crystal & case & method & remark & result \\
\hline
hydroxylated α-cristobalite SiO$_{2}$(101) with 4.9 single silanols per nm² & reaction O-H* + Si2Cl6 → O-Si(SiCl3)Cl2* + HCl (first ligand exchange; SiCl3 = trichlorosilyl), surface supercell of 1.63 nm² & transition-state theory on RPBE//r²SCAN+rVV10 & r2SCAN+rVV10 missed its lab check on barriers & log10 of the rate of crossing the barrier in s⁻¹ (from the gas at 1 Torr, per free site, 100 °C) -21.2; log10 of the rate of crossing the barrier in s⁻¹ (from the gas at 1 Torr, per free site, 200 °C) -16.9; log10 of the rate of crossing the barrier in s⁻¹ (from the gas at 1 Torr, per free site, 300 °C) -14.0; log10 of the rate of crossing the barrier in s⁻¹ (from the gas at 1 Torr, per free site, 400 °C) -12.0 \\
otherwise saturated Cl/Si(001)-(2×1) surface & reaction PCl3(g) → PCl2* + Cl* (dissociative adsorption) at the two atoms of one dimer (bare Si and bare Si), simulation cell of area 2.36 nm² & transition-state theory on RPBE//r²SCAN+rVV10 & r2SCAN+rVV10 missed its lab check on barriers & log10 of the rate of crossing the barrier in s⁻¹ (from the gas at 1 Torr, per free site, 600 °C) 0.2; log10 of the rate of crossing the barrier in s⁻¹ (from the gas at 1 Torr, per free site, 800 °C) 0.4; log10 of the rate of crossing the barrier in s⁻¹ (from the gas at 1 Torr, per free site, 1000 °C) 0.6 \\